Calculated properties

Compound & Space group & Functional & Result \\
\hline
Tl$_{2}$Ga$_{2}$AlSb$_{5}$ & R3m & LAK & density of states within about 0.2 eV of the Fermi level 0.035 states/eV per atom \\
MgScSe2 & R-3m & HISS & density of states within about 0.2 eV of the Fermi level 0.387 states/eV per atom; mean Fermi velocity 5.116 10⁵ m/s \\